RPBE on r2SCAN geometries gives W on Mo's site in MoSi2 in I4/mmm (remark: not checked against measurements; may not be converged with the cell's size) a W impurity formation energy, referenced to bulk W and bulk Mo of 0.46 eV.
optB86b-vdW on r2SCAN geometries predicts that gallium in an interstitial position in orthorhombic titanium disilicide in #70 (remark: not checked against measurements; it pushes an atom of Si off its site) has a solution energy of Ga relative to bulk Ga of 2.72 eV.
r2SCAN on r2SCAN+rVV10 geometries gives one Ar atom in a-Al2SiO5 (lowest-energy site in one cell, centered 2.46 Å from the nearest atom of the pristine glass, shortest contact Ar–O 2.73 Å) (remark: not checked against measurements; a learned potential made the glass) an incorporation energy E_inc (free-gas reference, negative means bound) of 0.54 eV.
r2SCAN meta-GGA gives N bound to the Al vacancy in cubic nickel monoaluminide in #221 (N neighbors: 2 Ni + 3 Al, one Ni relocated (Ni site → Al site), incl. vacancy formation energy, μ(N) from NH3 (reactant) and H2 (product), μ(Al) from elemental Al) (remark: not checked against measurements) an energy of solution ΔE_sol (ZPE not included) of 3.64 eV and a ZPE-corrected solution energy of 3.22 eV.
r2SCAN+rVV10 gives one triplet O2 molecule in CH2-bridged OSG (SiCOH) with CH2 at 25% of the bridging sites (modeled as Si32C16O48H32) (lowest-energy site in one cell, centered 2.62 Å from the nearest atom of the pristine glass, shortest contact O–H 2.57 Å) (remark: not checked against measurements; the glass is a bond-switching model; the search can miss sites where the gas takes an electron or reacts) an incorporation energy E_inc (free-gas reference, negative means bound) of -0.29 eV and a ΔZPE of dissolution of 0.02 eV.
PBEsol on rescaled r2SCAN geometries gives O bound to the W vacancy in hexagonal tungsten carbide in #187 (O next to 5 W and 1 C, host C displaced off the lattice sites, including the vacancy's formation, O taken from H2O with release of H2, removed W referred to the pure element) (remark: not checked against measurements) an energy of solution ΔE_sol (ZPE not included) of 7.00 eV and an impurity solution energy after r2SCAN zero-point correction of 6.79 eV.
DD-PBE0 on r2SCAN geometries predicts that an interstitial metal atom, Sr, in organosilicate low-k dielectric (SiCOH) with [CH3]/[Si] = 2/3 (q = +2 e, Fermi level in mid-gap, arithmetic mean over the global-minimum sites of the cells) (remark: not checked against measurements; the glass is a bond-switching model) has a solution energy relative to a free Sr atom of -3.97 eV.
r2SCAN on r2SCAN+rVV10 geometries predicts that one CH4 molecule in PSG with a cation fraction P/(P + Si) of 1/9 (model Si32P4O74) (lowest-energy site in one cell, centered 3.19 Å from the nearest atom of the pristine glass, shortest contact H–O 2.63 Å) (remark: not checked against measurements; the glass is a bond-switching model) has an incorporation energy E_inc (free-gas reference, negative means bound) of -0.09 eV.